crystal  system  theory  remark  bond length d(C-H) [angstrom]  C–C bond length [angstrom]  perpendicular height above the outermost heavy atom of the adsorbate-free substrate [angstrom]
hydroxylated α-cristobalite SiO2(101) (single silanols, 4.9 OH/nm²)  C atom (in C12H34HfN4; bonded to 3 H and C; one of 4 alike) of reacted Hf(NEtMe)4 (turned into C12H34HfN4 (with H2 from the slab, on O)), adsorbed at a surface density of 0.61 × 10¹⁴ per cm²  r²SCAN+rVV10  other products may be lower  1.09  1.53  4.3